Simulation summary

Calculations on the reaction Ru(dmbd)(CO)3* → Ru(CO)3* + dmbd* on Ru(0001) precovered with 5.0 O per nm² (1.59 nm² cell, dmbd: 2,3-dimethylbutadiene) with harmonic transition-state theory on RPBE//rev-vdW-DF2 (remark: the layer rearranges into a higher form than its reference, and a lower one may exist; a lower path may have been missed; only an estimate, as no saddle converged; may be too fast, as any rise to the separated fragments isn't counted; further bonds break past the saddle) yield a decadic logarithm of the forward rate coefficient in s⁻¹ at 200 °C of -15.6, a decadic logarithm of the forward rate coefficient in s⁻¹ at 300 °C of -10.7, a decadic logarithm of the forward rate coefficient in s⁻¹ at 400 °C of -7.3 and a base-10 logarithm of the reaction probability per incident gas molecule at 300 °C, if not blocked by the layer of -29.5.